binary-encounter-Bethe (BEB) theory on G0W0 levels//ωB97X-D3(BJ) predicts that gaseous IrCl(CO)2 (name: dicarbonylchloroiridium) (remark: not checked against measurements) has an electron-impact total ionization cross section (TICS) at 10 eV of 0.0633 Å², an electron-impact total ionization cross section (TICS) at 12 eV of 0.716 Å², an electron-impact total ionization cross section (TICS) at 15 eV of 2.42 Å², an electron-impact total ionization cross section (TICS) at 20 eV of 5.42 Å², an electron-impact total ionization cross section (TICS) at 30 eV of 10.1 Å² and an electron-impact total ionization cross section (TICS) at 50 eV of 14.1 Å².
binary-encounter-Bethe (BEB) theory on G0W0 levels//ωB97X-D3(BJ) gives gaseous AlCl(NH2)2 (name: diamidochloroaluminium) (remark: not checked against measurements) an electron-impact total ionization cross section (TICS) at 10 eV of 0.00565 Å², an electron-impact total ionization cross section (TICS) at 12 eV of 0.417 Å², an electron-impact total ionization cross section (TICS) at 15 eV of 1.88 Å², an electron-impact total ionization cross section (TICS) at 20 eV of 4.60 Å², an electron-impact total ionization cross section (TICS) at 30 eV of 8.31 Å² and an electron-impact total ionization cross section (TICS) at 50 eV of 11.2 Å².
binary-encounter-Bethe (BEB) theory on G0W0 levels//ωB97X-D3(BJ) gives gaseous AsEt (name: ethylarsenic) (remark: not checked against measurements) an electron-impact total ionization cross section (TICS) at 10 eV of 0.350 Å², an electron-impact total ionization cross section (TICS) at 12 eV of 1.12 Å², an electron-impact total ionization cross section (TICS) at 15 eV of 2.44 Å², an electron-impact total ionization cross section (TICS) at 20 eV of 4.89 Å², an electron-impact total ionization cross section (TICS) at 30 eV of 8.12 Å² and an electron-impact total ionization cross section (TICS) at 50 eV of 10.3 Å².
binary-encounter-Bethe (BEB) theory on Hartree-Fock orbitals with an ωB97M-V threshold gives gaseous TaEtCl (name: chloro(ethyl)tantalum) (remark: not checked against measurements; a ground state's spin is unsure) an electron-impact total ionization cross section (TICS) at 10 eV of 0.782 Å².
binary-encounter-Bethe (BEB) theory on Hartree-Fock orbitals with an ωB97M-V threshold gives gaseous Pt(OH)(acac) (name: (acetylacetonato)(hydroxo)platinum) (remark: not checked against measurements) an electron-impact total ionization cross section (TICS) at 10 eV of 0.282 Å², an electron-impact total ionization cross section (TICS) at 12 eV of 0.945 Å², an electron-impact total ionization cross section (TICS) at 15 eV of 2.54 Å², an electron-impact total ionization cross section (TICS) at 20 eV of 6.47 Å², an electron-impact total ionization cross section (TICS) at 30 eV of 13.0 Å² and an electron-impact total ionization cross section (TICS) at 50 eV of 19.0 Å².
binary-encounter-Bethe (BEB) theory on Hartree-Fock orbitals with an ωB97M-V threshold predicts that gaseous TaH2Cl (name: chlorodihydridotantalum) (remark: not checked against measurements) has an electron-impact total ionization cross section (TICS) at 10 eV of 0.217 Å², an electron-impact total ionization cross section (TICS) at 12 eV of 0.578 Å² and an electron-impact total ionization cross section (TICS) at 15 eV of 1.88 Å².
binary-encounter-Bethe (BEB) theory on G0W0 levels//ωB97X-D3(BJ) gives gaseous GeH2(OH) (name: dihydrido(hydroxo)germanium) (remark: not checked against measurements) an electron-impact total ionization cross section (TICS) at 10 eV of 0.160 Å², an electron-impact total ionization cross section (TICS) at 12 eV of 0.399 Å², an electron-impact total ionization cross section (TICS) at 15 eV of 1.17 Å², an electron-impact total ionization cross section (TICS) at 20 eV of 2.59 Å², an electron-impact total ionization cross section (TICS) at 30 eV of 4.58 Å² and an electron-impact total ionization cross section (TICS) at 50 eV of 6.09 Å².
binary-encounter-Bethe (BEB) theory on Hartree-Fock orbitals with an ωB97M-V threshold predicts that gaseous TiH(iPr)3 (name: hydridotriisopropyltitanium) (remark: not checked against measurements) has an electron-impact total ionization cross section (TICS) at 10 eV of 0.362 Å², an electron-impact total ionization cross section (TICS) at 12 eV of 1.29 Å², an electron-impact total ionization cross section (TICS) at 15 eV of 3.64 Å², an electron-impact total ionization cross section (TICS) at 20 eV of 9.97 Å², an electron-impact total ionization cross section (TICS) at 30 eV of 19.3 Å² and an electron-impact total ionization cross section (TICS) at 50 eV of 27.0 Å².
binary-encounter-Bethe (BEB) theory on Hartree-Fock orbitals with an ωB97M-V threshold predicts that gaseous BH2(NiPr2) (name: (diisopropylamino)borane) (remark: not checked against measurements) has an electron-impact total ionization cross section (TICS) at 10 eV of 0.120 Å², an electron-impact total ionization cross section (TICS) at 12 eV of 0.404 Å², an electron-impact total ionization cross section (TICS) at 15 eV of 1.76 Å², an electron-impact total ionization cross section (TICS) at 20 eV of 6.09 Å², an electron-impact total ionization cross section (TICS) at 30 eV of 12.8 Å² and an electron-impact total ionization cross section (TICS) at 50 eV of 18.7 Å².
binary-encounter-Bethe (BEB) theory on G0W0 levels//ωB97X-D3(BJ) predicts that gaseous SeMe(SiH3) (name: methyl(silyl)selenium) (remark: not checked against measurements) has an electron-impact total ionization cross section (TICS) at 10 eV of 0.297 Å², an electron-impact total ionization cross section (TICS) at 12 eV of 0.977 Å², an electron-impact total ionization cross section (TICS) at 15 eV of 2.72 Å², an electron-impact total ionization cross section (TICS) at 20 eV of 5.86 Å², an electron-impact total ionization cross section (TICS) at 30 eV of 9.86 Å² and an electron-impact total ionization cross section (TICS) at 50 eV of 12.3 Å².
binary-encounter-Bethe (BEB) theory on G0W0 levels//ωB97X-D3(BJ) predicts that gaseous SiBr2I (name: dibromoiodosilyl radical) (remark: not checked against measurements) has an electron-impact total ionization cross section (TICS) at 10 eV of 0.170 Å², an electron-impact total ionization cross section (TICS) at 12 eV of 1.33 Å², an electron-impact total ionization cross section (TICS) at 15 eV of 4.47 Å², an electron-impact total ionization cross section (TICS) at 20 eV of 8.99 Å², an electron-impact total ionization cross section (TICS) at 30 eV of 14.2 Å² and an electron-impact total ionization cross section (TICS) at 50 eV of 17.2 Å².
binary-encounter-Bethe (BEB) theory on G0W0 levels//ωB97X-D3(BJ) gives gaseous MgI(OH) (name: hydroxoiodomagnesium) (remark: not checked against measurements) an electron-impact total ionization cross section (TICS) at 10 eV of 0.0352 Å², an electron-impact total ionization cross section (TICS) at 12 eV of 1.12 Å², an electron-impact total ionization cross section (TICS) at 15 eV of 3.15 Å², an electron-impact total ionization cross section (TICS) at 20 eV of 5.70 Å², an electron-impact total ionization cross section (TICS) at 30 eV of 8.62 Å² and an electron-impact total ionization cross section (TICS) at 50 eV of 10.3 Å².